With DFT-PBEsol, we obtain for Mg4HgCdS6 (space group P3m1) an E_f of -1.09 eV/atom.
With SG4, we obtain for GaInSc2O6 (space group P-3m1) (-3% uniaxial deformation along [0001]) (remark: without LO-TO splitting) a highest phonon wavenumber at q = 0 (without LO–TO splitting) of 668 cm⁻¹.
With DFT-r2SCAN, we obtain for Ba4Ge3O10 (space group I4/mmm) (-0.75% uniaxial deformation along [110]) a frequency of the lowest Γ-point optical mode (negative values denote imaginary frequencies) of 65.90 cm⁻¹.
With BEEF-vdW, we obtain for RhPtMo6 (space group Pm-3) an electronic DOS in a window of about ±0.2 eV centered on the Fermi energy of 1.265 states/eV per atom.
Calculations on AlIn2Ir3 (space group P4/mmm) (biaxially strained by +3.6% in the (001) plane, cell otherwise fixed) with DFT-HSE06 yield a frequency of the lowest Γ-point optical mode (negative values denote imaginary frequencies) of 49.74 cm⁻¹.
Calculations on In2GaTeSe2 (space group P3m1) (+0.8% uniaxial strain along [11-20]) with r²SCAN+D3(BJ) (remark: without LO-TO splitting) yield a highest phonon wavenumber at q = 0 (without LO–TO splitting) of 258 cm⁻¹.
With PET-OMat-S (machine-learned potential), we obtain for CsRbLi2Te2 (space group P4mm) a Voigt–Reuss–Hill shear modulus of 9.32 GPa, a modulus of elasticity (Hill average) of 23.41 GPa, a c11 of 32.19 GPa, a c12 of 8.98 GPa, a c13 of 10.23 GPa and a c33 of 22.27 GPa.
Calculations on Bi2Ni (space group C2/m) (at a pressure of 1 GPa) with DFT-PBEsol (remark: without LO-TO splitting) yield a highest phonon wavenumber at q = 0 (without LO–TO splitting) of 220 cm⁻¹.
Calculations on PH2F3 (space group Cmcm) (at a pressure of 0.5 GPa) with rVV10 yield a frequency of the lowest Γ-point optical mode (negative values denote imaginary frequencies) of -35.35 cm⁻¹.
With DFT-PBEsol, we obtain for Rh2Mo5Ta (space group P-4m2) a compression modulus of 274 GPa.
Calculations on Sn3Pd2 (space group P-3m1) with LAK yield an E_f of -0.14 eV/atom.
With BEEF-vdW, we obtain for Te2As2S (space group R-3m) an E_f of -0.04 eV/atom.